Computed values

C6H16Cl2N4O10 (No. 14) | r2SCAN+rVV10 | electron eff. mass (17° off the (100) normal) 3.3 m0 | electron effective mass along b 3.7 m0 | electron effective mass in a direction tilted 17 degrees from the c axis 34 m0
LaNi3Rh2 (Cmmm) | r2SCAN | mean atomic volume 15.2 A^3/atom
NpNa2F8 (No. 139) | r2SCAN | density-of-states mass of conduction electrons 25 m0 | effective density of states for electrons at T = 300 K 3.2e+21 per cm³ | splitting between the lowest CB and the next like-spin CB 0.00 eV | separation between the spin-up and spin-down conduction band minima 0.74 eV | hole mass 28 m0 | valence-band density-of-states effective mass 14 m0
La12GeSi6 (Im-3) | r2SCAN | real part of the dielectric constant at a wavelength of 633 nm -1.3 | ε2 at 633 nm 22
AuBaLiS2 (No. 13) | r2SCAN+rVV10 | energy offset between the first and second valence bands 0.22 eV
AlNS2Cl6 (No. 11) | HSE06 | calculated bandgap 2.83 eV
VSnInCl6 (No. 149) | r2SCAN+U+rVV10 | mean atomic volume 29.1 A^3/atom
V2CoGa (Immm) | r2SCAN | mean atomic volume 12.8 A^3/atom
YPt2In (P63/mmc) | r2SCAN | partial DOS of Y 4d states at EF per eV and Y atom 0.62 | partial DOS of Pt 5d states at EF per eV and Pt atom 0.23 | partial DOS of In 5s states at EF per eV and In atom 0.048 | partial DOS of In 5p states at EF per eV and In atom 0.81
Cu2InGaO4 (P-3m1) | HSE06 | calculated bandgap 1.87 eV
ZnAuCa (No. 62) | r2SCAN | spectral reflectance R(λ) at 450 nm 65 % | spectral reflectance R(λ) at 550 nm 58 % | spectral reflectance R(λ) at 633 nm 52 % | spectral reflectance R(λ) at 650 nm 53 %
Mn3SrTl4F12 (No. 229) | HSE06 | calculated Eg (with SOC) 3.38 eV
In5Cu2La4 (No. 10) | r2SCAN | La 5d orbital occupancy per atom 2.2 | EF-referenced center of mass of the occupied La 5d partial DOS -1.92 eV | La 4f orbital occupancy per atom 0.2 | EF-referenced center of mass of the occupied La 4f partial DOS -1.24 eV | Cu 3d orbital occupancy per atom 9.7 | EF-referenced center of mass of the occupied Cu 3d partial DOS -3.20 eV
SnBa2CsS4Cl (No. 140) | r2SCAN+rVV10 | mean Bader effective charge QB of Cs 0.82 e | mean Bader effective charge QB of Ba 1.52 e | mean Bader effective charge QB of Sn 1.60 e | mean Bader effective charge QB of S -1.16 e | mean Bader effective charge QB of Cl -0.83 e
Zn3PtSc (No. 11) | r2SCAN | CIELAB lightness L* 80 | CIE 1976 a* coordinate 2 | b* value 3 | chroma C* 4
Al3ZnCa3Ge2 (No. 189) | r2SCAN | formation energy from the elements -0.52 eV per atom
Al3Mn4 (No. 12) | r2SCAN | formation energy from the elements -0.17 eV per atom
IrTlNa2F8 (No. 65) | HSE06 | calculated minimum direct band gap 1.63 eV | calculated Eg (with SOC) 1.33 eV | calculated min. direct gap (incl. SOC) 1.37 eV
MgS2 (Pa-3) | r2SCAN | 11 component of the elastic stiffness tensor in Voigt notation 124 GPa | 12 component of the elastic stiffness tensor in Voigt notation 37.5 GPa | 44 component of the elastic stiffness tensor in Voigt notation 41.2 GPa
NaC2O2 (P21/c) | r2SCAN | formation energy from the elements -1.07 eV per atom
VFe2Te4 (No. 12) | r2SCAN | density of states at the Fermi level with spin-orbit coupling 0.47 per eV per atom
Ga3Na4Si3O12Br (No. 218) | r2SCAN | energy offset between the first and second valence bands 0.00 eV
Nb2AuAgSe4 (No. 164) | r2SCAN | Ag 4d orbital occupancy per atom 9.8 | EF-referenced center of mass of the occupied Ag 4d partial DOS -4.82 eV | Au 5d orbital occupancy per atom 9.6 | EF-referenced center of mass of the occupied Au 5d partial DOS -3.90 eV | Nb 4d orbital occupancy per atom 4.3 | EF-referenced center of mass of the occupied Nb 4d partial DOS -2.84 eV
TcBiO4F (No. 12) | r2SCAN | mean atomic volume 17.0 A^3/atom
ordered HfGa1.5Al1.5 (No. 47) | r2SCAN | unscreened Drude plasma frequency ħω_p 6.80 eV | smallest principal value of unscreened ħω_p 6.53 eV | lowest plasmon frequency 16.18 eV | LSPR quality factor −ε′/ε″ (λ = 633 nm) 0.35 | solar absorptivity of the opaque material 32 % | daylight transmittance of a 10 nm film 29 %
In2CeNaI6 (No. 146) | r2SCAN+U | mean atomic volume 45.1 A^3/atom
cotunnite-type SrH2 (Pnma) | r2SCAN | average Bader volume of Sr 19.0 Å³ | average Bader volume of H 12.7 Å³
CuPt2Ni (No. 139) | r2SCAN | magnetic moment per atom 0.41 μB/atom
orthorhombic silver nitrate | r2SCAN | 44 component of the elastic stiffness tensor in Voigt notation 7.3 GPa | 55 component of the elastic stiffness tensor in Voigt notation 7.6 GPa | 66 component of the elastic stiffness tensor in Voigt notation 13.9 GPa
TiTeSe4 (C2/m) | HSE06 | calculated minimum direct band gap 0.65 eV | calculated Eg (with SOC) 0.44 eV | calculated min. direct gap (incl. SOC) 0.57 eV
Np3YTl4S8 (No. 166) | r2SCAN+rVV10 | mean atomic volume 26.8 A^3/atom
palladium metaarsenate (No. 162) | r2SCAN | average electron effective mass 3.10 m0